Calculated properties

Calculations on the gas-phase reaction NbI3 → NbI2 + I with r2SCAN-D4//PBE0-D3(BJ) (remark: not checked against measurements) yield a molar reaction enthalpy at 298 K of 288.8 kJ mol⁻¹.

Calculations on Cu substituting for Mo in free-standing monolayer 2H-MoSe₂ with HSE06 (remark: not checked against measurements) yield an E_f (q = 0, fcc Cu and bcc Mo references) of 5.17 eV.

Calculations on TaCl5 adsorbed on a full inhibitor layer of (dimethylamino)trimethylsilane (bound by SiMe3(NMe2) → SiC5H14N* + ½ H2; 2.0 per nm²) on clean tungsten (110) surface (1.48 nm² cell) with optB88-vdW//r2SCAN+rVV10 (remark: not checked against measurements; it binds more strongly between the inhibitors) yield an adsorption energy for molecular (undissociated) adsorption, negative if favourable of -0.83 eV.

With HSE06, we obtain for Hᵢ-Hᵢ in α-Al₂O₃ (#167) (charge +1, spin 1/2, about C1 symmetry, nucleus: Al with 6 O at 1.90 to 1.93 Å and 1 H at 1.98 Å, 1.98 Å from the atom with the most spin) (remark: this charge is never the stable one; the isotropic part lacks core polarization) a smallest-magnitude principal value of the ²⁷Al hyperfine tensor of -19.6 MHz, a ²⁷Al principal hyperfine constant Aii (middle in magnitude) of -23.2 MHz and a ²⁷Al principal hyperfine constant Aii (largest in magnitude) of -23.3 MHz.

With rev-vdW-DF2, we obtain for Al/Ni-terminated NiAl(110) with adsorbed BBB (remark: this method missed its lab check) a ΔE_form (ref. BH₃(g) and H₂(g)) of -1.22 eV.

Calculations on one extra H2O molecule (intact or dissociated into two OH groups) in amorphous In-Ga-Zn-O (In:Ga:Zn = 3:2:1) (mean over sites beside voids, Fermi level at the conduction band minimum, against water vapour) with DD-PBE0 (remark: a learned potential made the glass; not checked against measurements, and a related check on crystals missed; without dispersion) yield a formation energy (charge 0, as two hydroxyls) of -0.87 eV and a formation energy (charge 0, as a whole molecule) of -0.29 eV.

Calculations on PbAgY (#189) (r2SCAN structure) with PBEsol + Boltzmann transport with a constant relaxation time (remark: the same calculation in r2SCAN missed its lab check on Hall coefficients for a constant mean free path; so anisotropic that a polycrystal's value can lie far from the mean) yield an ordinary low-field Hall coefficient RH for B ∥ a at 295 K (negative for electrons) of -22.7 ×10⁻¹⁰ m³/C, an ordinary part of the weak-field Hall coefficient at 295 K for H//c (RH < 0 if electron-like) of 182 ×10⁻¹⁰ m³/C and a direction-averaged ordinary low-field Hall coefficient RH at 295 K (negative for electrons) of 45.4 ×10⁻¹⁰ m³/C.

Calculations on the gas-phase oxidative addition Rh(C2H4)(acac) + H2O → RhH(C2H4)(acac)(OH) (acac: acetylacetonate) with transition-state theory with Eckart tunneling on PW6B95-D3(BJ)//ωB97X-D3(BJ) (remark: the same calculation in ωB97M-V missed its lab check on rates; may be far slower at low pressure) yield a log10 k_HPL at 100 °C (k in cm³/molecule/s) of -16.5, a log10 k_HPL at 200 °C (k in cm³/molecule/s) of -15.9, a log10 k_HPL at 300 °C (k in cm³/molecule/s) of -15.5 and a log10 k_HPL at 400 °C (k in cm³/molecule/s) of -15.2.

With HSE06 on r2SCAN geometries, we obtain for an In atom (bonded to 6 O; 3.86 Å from the defect) at an O vacancy (charge 0; the missing O was bonded to 2 Ga and 1 Zn; nearest metals Ga at 1.6 Å, Ga at 1.6 Å, Zn at 2.4 Å, Zn at 3.2 Å and Zn at 3.6 Å) in non-crystalline In–Ga–Zn oxide with [In]:[Ga]:[Zn] = 1:1:2 (remark: such values missed their lab check, which had only other elements; a learned potential made the glass) a ¹¹⁵In nuclear quadrupole coupling constant (C_Q) of -257 MHz.

Calculations on a regular Si-Si bond near the interface of SiO2 on Si0.5Ge0.5(001) strained to Si (1.6 Å into the Si0.5Ge0.5 from interface 1, total charge 0, reaction: Si-Si + HF → Si-F + H-Si) with HSE06 (remark: one path at one site in one model; the products have a lower arrangement; not checked against measurements) yield a reverse barrier of 1.72 eV and an energy of the final state relative to the initial state of 0.34 eV.

With HSE06 ΔSCF on r2SCAN+rVV10 geometries, we obtain for an F atom (bonded to Si of the surface) of reacted F2 (split into F (on Si) and CH3F (with CH3 from the slab, with no bond to the surface)) on (101)-oriented α-cristobalite SiO₂ with surface concentrations of 2.4 × 10¹⁴ OSi(CH3)3/cm² and 2.4 × 10¹⁴ OH/cm² (coverage 0.61 per nm²) (remark: not checked against measurements; one of several forms of this termination; other products may be lower) a F 1s BE shift (reference: F attached to F in F₂ vapor) of -5.55 eV.

Calculations on Va(O)-Cu(Zn) in ZnO (in its lowest form at each charge) with DD-r2SCAN (remark: not checked against measurements) yield a charge-state transition level (+/-) referenced to the VBM of 2.33 eV, a pressure coefficient of ε(+1/-1) − EV of -68 meV/GPa and a pressure coefficient of EC − ε(+1/-1) of 83 meV/GPa.

Calculations on the reaction SiMe2(nBu)(NMe2) → SiMe2(nBu)* + NMe2* (SiMe2(nBu)(NMe2) = butyl(dimethylamino)dimethylsilane) on a-HfO₂ slab with 6.7 surface OH per nm² (1.19 nm² cell, gas at 10 Pa) with transition-state theory on HSE06-D3(BJ)//r2SCAN+rVV10 (remark: r2SCAN+rVV10 missed its lab check on sticking probabilities; a lower path may exist; crowded by its periodic images; one patch of a glass that a learned potential made; with estimated vibrations) yield a decadic logarithm of the rate coefficient in s⁻¹ for reaction out of the adsorbed state at 250 °C of -5.4.

Calculations on the O-site N dopant in a-InGaZnO₄ (270 K/ps quench) (at an O site originally bonded to Ga at 1.88 Å, In at 2.08 Å, Zn at 2.28 Å, In at 2.36 Å) with HISS (remark: a learned potential made the glass; not checked against measurements, and a related check on crystals missed; a single hole may be bound too weakly; one site in one model; includes a lasting rearrangement of the glass) yield a charge-state transition level (+/0) under the CBM of 1.86 eV and a charge-state transition level (+/0) referenced to the VBM of 1.64 eV.

With RPBE//r2SCAN+rVV10, we obtain for the reaction SiH4(g) → SiH3* + H* (dissociative adsorption) at the two atoms of one dimer (bare Ge and bare Ge) on Cl/Ge(001)-(2×1), Cl-covered everywhere but the reaction site (2.56 nm² cell) (remark: r2SCAN+rVV10 missed its lab check on barriers; the adsorbed state is at another site) an activation barrier relative to the adsorbed state of 0.53 eV and an overall energy barrier (largest rise from any state to a later one) of 0.68 eV.

With ωB97M-V//ωB97X-D3(BJ), we obtain for the gas-phase reaction MoCl5 + cyclo[OSiH2OSiH2OSiH2OSiH2] → Mo(OSiH2OSiH2OSiH2OSiH2Cl)Cl4 (second reactant: a molecular model of a siloxane ring of four Si; surface modeled: silica) an Eckart-barrier tunneling enhancement factor at the highest saddle point at 100 °C of 1, an Eckart-barrier tunneling enhancement factor at the highest saddle point at 200 °C of 1, an Eckart-barrier tunneling enhancement factor at the highest saddle point at 300 °C of 1 and an Eckart-barrier tunneling enhancement factor at the highest saddle point at 400 °C of 1.

With r2SCAN, we obtain for cleavage on the (110) plane of CdTe (F-43m) (cut between atomic planes 2.32 Å apart, with Cd and Te outermost on both sides) a rigid decohesion energy at an opening of 1.4 Å of 0.726 J/m^2, a rigid decohesion energy at an opening of 1.9 Å of 0.870 J/m^2, a rigid decohesion energy at an opening of 2.6 Å of 0.970 J/m^2, a rigid decohesion energy at an opening of 3.6 Å of 1.011 J/m^2 and an unrelaxed cleavage energy at full separation of 1.027 J/m^2.

Calculations on the gas-phase dissociation AlMe2(vinyl)⁺ → AlMe2⁺ + C2H3 with ωB97M-V//ωB97X-D3(BJ) (remark: not checked against measurements) yield a ΔE_diss(0 K) of 1.17 eV.

With HSE06-D3(BJ)//r2SCAN+rVV10, we obtain for the reaction H2(g) + CH3* → H* + CH4(g) (exchange with a surface group; the molecule's H atom bonds to the surface group's C atom, and the rest of the molecule stays on the surface) at a surface In atom on otherwise clean mixed-dimer InP(001)-(2×4) surface (a neighbouring P bears H, 2.77 nm² cell) (remark: not checked against measurements) an activation barrier relative to the adsorbed state of 1.83 eV, an ETS relative to separated reactants of 1.75 eV and a reverse barrier from the adsorbed products of 2.40 eV.

Calculations on interstitial H in 2H-WS2 (P63/mmc) (2H polytype, at the measured lattice, charge -1, Cs symmetry, local vibrational mode: the 4th highest of 4, mostly of atoms other than the defect's H, in a phonon gap) with r2SCAN (remark: its lab check passed, but had no case like this) yield a mode frequency (harmonic) of 240 cm⁻¹, a harmonic frequency with the defect's H replaced by D of 237 cm⁻¹ and a harmonic wavenumber ω for ³⁴S labelling of a single ³²S site at a distance of 1.48 Å from the defect H atom of 234 cm⁻¹.

Calculations on perovskite (SrTiO₃)_8 containing 4 substitutional Ba at Sr positions (one quasi-random cell, (001) film at -1% biaxial strain, space group P42mc) with PBEsol (remark: not checked against measurements; for one orientation of the dopants) yield a lowest optical phonon frequency ω(Γ) for the 40-atom cell with no LO-TO correction of 70 cm⁻¹ and a maximum optical phonon frequency at Γ (40-atom cell, LO–TO splitting neglected) of 804 cm⁻¹.

With r2SCAN with spin–orbit coupling, we obtain for ReBiO₄ (#63) (r2SCAN structure, axes a < c < b) an areal ballistic conductance for transport normal to the (111) plane of 0.410 ×10¹⁵ S/m².

With CCSD(T)//ωB97X-D3(BJ), we obtain for the gas-phase dissociative electron attachment e⁻ + SbCl2(OEt) → SbCl(OEt) + Cl⁻ (remark: not checked against measurements) a 0 K thermochemical threshold energy of 0.05 eV.

Calculations on the reaction OH* + BuPO3H2 → O2P(OH)Bu* + H2O (BuPO3H2 = butylphosphonic acid) on TiN(111), with a full layer of O in the places of the next N, and H on one O in three (0.93 nm² cell, gas at 10 Pa) with transition-state theory on rev-vdW-DF2//r2SCAN+rVV10 (remark: this method missed its lab check on sticking probabilities; from a constrained structure, not a true saddle; with estimated vibrations) yield a log10(r_net / s⁻¹) per site at 150 °C, competing reactions neglected of -18.6, a log10(r_net / s⁻¹) per site at 250 °C, competing reactions neglected of -14.0, a log10(r_net / s⁻¹) per site at 350 °C, competing reactions neglected of -12.5 and a log10(r_net / s⁻¹) per site at 450 °C, competing reactions neglected of -11.3.

With r2SCAN, we obtain for an O atom (bonded to 4 Ga; 3.74 Å from the defect) at an O vacancy holding two H (charge +2; as one H on metal and a hydroxyl; the missing O was bonded to 3 Ga; nearest metals Ga at 1.8 Å, Ga at 1.8 Å, Ga at 2.6 Å, Ga at 3.1 Å and Ga at 3.5 Å) in Ga₂O₃ in the amorphous state (remark: not checked against measurements; a learned potential made the glass; without the cell's charged background, about 0.2 eV higher per unit of positive charge; with the core hole its sign may differ) an O 1s binding energy shift in the initial-state approximation, relative to the O mean in the pristine film of -0.14 eV and an initial-state O 1s core-level binding energy shift relative to the same atom in the defect-free structure of 0.29 eV.

Calculations on Br on Se's site in free-standing monolayer 1T-ZrSe2 with dielectric-dependent range-separated hybrid r2SCAN yield a most stable charge state for EF at midgap of 1 e, a stable charge state, max. of 1 e and a stable charge state, min. of 0.00 e.

Calculations on the gas-phase dissociative electron attachment e⁻ + SeH(CF3) → SeH⁻ + CF3 with ωB97M-V//ωB97X-D3(BJ) (remark: not checked against measurements) yield a 0 K thermochemical threshold energy of 0.67 eV.

With B2GP-PLYP-D3(BJ)//ωB97X-D3(BJ), we obtain for the gas-phase electron-impact dissociative ionization SiFCl₂I + e⁻ → I⁺ + SiFCl₂ + 2e⁻ (remark: not checked against measurements) a 0 K thermochemical threshold energy of 13.44 eV.

With LDA, we obtain for aluminum and molybdenum co-doped ZrO₂, monoclinic P21/c polymorph, 12.5% and 6.25% of cation sites respectively (stress-free, one quasi-random Zr26Al4Mo2O64 cell) (remark: not checked against measurements) an orientationally averaged ε∞ of 5.34.

Calculations on the gas-phase dissociation V(OH)⁻ → V⁻ + OH with ωB97M-V//ωB97X-D3(BJ) (remark: not checked against measurements) yield a ΔE_diss(0 K) of 4.60 eV.

Calculations on a shorted metal-ferroelectric-metal structure of Pca2_1 Hf₀.₅Zr₀.₅O₂(001) with O-terminated IrO₂(100) as top and bottom electrodes (4 cation planes thick, ordered alloy, rutile IrO2 strained to fit the film, abrupt single-domain model, polarization counted from cubic fluorite, polarity named as it started, planes counted from the interface that the polarization points away from) with r2SCAN+rVV10 (remark: not checked against measurements; the film distorted out of its phase) yield a plane-resolved DOS at E = EF in cation plane no. 1 of 0.052 per eV per cation, a plane-resolved DOS at E = EF in cation plane no. 2 of 0.0030 per eV per cation, a plane-resolved DOS at E = EF in cation plane no. 3 of 0.0031 per eV per cation and a plane-resolved DOS at E = EF in cation plane no. 4 of 0.048 per eV per cation.

Calculations on the second transition state in the aqueous cleavage of the Sn-O bond of Sn(OH)3-OSn(OH)3 (a cluster model of SnO2) by H2O2 (keeping its O-O bond) (3 further explicit waters, etchant at 1 mol/L, a path on which the metal first binds the new group; at this point: H transfer) with B3LYP-D4/C-PCM yield a Sn-O bond distance (bond to the leaving group) of 2.152 angstrom and an abs(ν_imag) of 330 cm⁻¹.